Simulation summary

We ran DFT (r2SCAN) on B19 MoRh (uniaxial strain ∥ [010]: +2.4%) and found that its average DOS within approximately ±0.2 eV of the Fermi level is 0.787 states/eV per atom, its avg. Fermi velocity v_F is 5.052 10⁵ m/s and its uniaxial stress σ (positive in tension) is 9.835 GPa.
When Ti₄Fe [I4/m, #87] is calculated with PET-OMat-S (machine-learned potential), the softest optical mode frequency at q = 0 (negative if unstable) is 65.00 cm⁻¹.
When BaSeSO6 [R3] (+0.8% biaxial strain in the (0001) plane) is calculated with HSE06+BSE, the binding energy of the first direct exciton is 2.838 eV, the E_X (lowest bright state) is 3.616 eV and the BSE refractive index at 589 nm is 1.657.
When Au2CuSn [R3m] is calculated with PET-OMAD-S (machine-learned potential), the elastic tensor component C44 is 8.79 GPa, the ν_H is 0.451, the longitudinal sound velocity v_l (polycrystalline) is 2.958 km s⁻¹, the speed of sound (shear waves, polycrystal) is 0.885 km s⁻¹ and the Debye temperature derived from elastic moduli is 113.7 K.